DFT results

Na2TlPS4 (I-42m) was studied in DFT (r2SCAN), where its conduction-band effective mass equals 1.38 mₑ. Within LAK, Ge6TeSe5 (Cm) (remark: doubtful) is found to have a conduction-band effective mass of 0.25 mₑ. A two-dimensional crystal of RhTeBr (C2/m) (number of layers: 3) was studied in r2SCAN+D3(BJ)-ATM, where its conduction-band effective mass equals 0.35 mₑ. A sheet of BiSBr (P21/m) (5 layers) was studied in rVV10, where its conduction-band effective mass equals 0.23 mₑ. Y2GeCl2 (R-3m) was studied in r2SCAN+D3(BJ), where its conduction-band effective mass equals 0.33 mₑ. SbSe2 (C2/m) was studied in rev-vdW-DF2, where its conduction-band effective mass equals 0.18 mₑ. Within DFT-PBEsol, a two-dimensional crystal of HfSeH2 (R-3m) (number of layers: 2) is found to have a conduction-band effective mass of 0.69 mₑ. Within HISS+SOC, YAgS2 (C2/m) is found to have a conduction-band effective mass of 0.81 mₑ. Within r2SCAN+SOC, Li3YAs2 (P-3m1) is found to have a conduction-band effective mass of 0.33 mₑ. Within DFT (r2SCAN), Hg2Mg2SSe3 (Cm) is found to have a conduction-band effective mass of 0.08 mₑ. the magnesium cadmium zinc telluride MgCd2ZnTe4 (Cm) was studied in DFT (LDA), where its conduction-band effective mass equals 0.08 mₑ. Sn3GeSe4S4 (P1) was studied in DFT (LDA), where its conduction-band effective mass equals 0.25 mₑ. Within EV93, the molybdenum telluride MoTe2 (P-6m2) (remark: doubtful) is found to have a conduction-band effective mass of 0.90 mₑ. Within DFT (r2SCAN), a two-dimensional crystal of PtOF2 (Pca2_1) (number of layers: 2) is found to have a conduction-band effective mass of 1.69 mₑ. Within TASK, Bi2STeI2 (Pm) is found to have a conduction-band effective mass of 0.38 mₑ. Within mBEEF, the francium sodium phosphide FrNa2P (Pmmn) is found to have a conduction-band effective mass of 0.15 mₑ. Within DFT-PBEsol, InAsO4 (I4_1/amd) is found to have a conduction-band effective mass of 0.22 mₑ. Within r2SCAN+D3(BJ), Hf2ZrS4Se2 (C2) (remark: doubtful) is found to have a conduction-band effective mass of 0.60 mₑ. Zn2Sn2SiGeO10 (C2) was studied in DFT (LDA), where its conduction-band effective mass equals 0.30 mₑ. Al4In2PSb5 (Aem2) was studied in DFT (r2SCAN) (remark: doubtful), where its conduction-band effective mass equals 0.13 mₑ. Al2Ga3P2As3 (Cm) was studied in mBEEF (remark: doubtful), where its conduction-band effective mass equals 0.20 mₑ. RbICl6 (R-3m) was studied in DFT-PBEsol (remark: doubtful), where its conduction-band effective mass equals 0.52 mₑ. Na3LiAu4Br8 (R-3m) was studied in hybrid DFT (HSE06), where its conduction-band effective mass equals 0.43 mₑ. the beryllium zinc sulfide BeZnS2 (I-42d) was studied in DFT-PBEsol, where its conduction-band effective mass equals 0.39 mₑ. Within DFT-PBEsol, KAuSeS (I4/m) is found to have a conduction-band effective mass of 0.65 mₑ. Ca3ZnTa4N4O8 (P-42m) was studied in DFT-PBEsol (remark: doubtful), where its conduction-band effective mass equals 1.10 mₑ. Within DFT (r2SCAN), Si5Ge3Sn2 (Cm) (remark: doubtful: the gap is so narrow that the bands may be inverted) is found to have a conduction-band effective mass of 0.21 mₑ. CaIn2TeS3 (C2) was studied in GAM, where its conduction-band effective mass equals 0.46 mₑ. Within GLLB-SC, HfPt2S2Se4 (C2/m) (remark: doubtful) is found to have a conduction-band effective mass of 0.74 mₑ. Within DFT (r2SCAN), the strontium technetium oxide SrTcO3 (C2/m) is found to have a conduction-band effective mass of 1.67 mₑ. Within SCAN+rVV10, CaAgAuSiS4 (C2) is found to have a conduction-band effective mass of 0.32 mₑ. Within r2SCAN+rVV10, the potassium scandium fluoride K3ScF6 (C2/m) is found to have a conduction-band effective mass of 0.60 mₑ.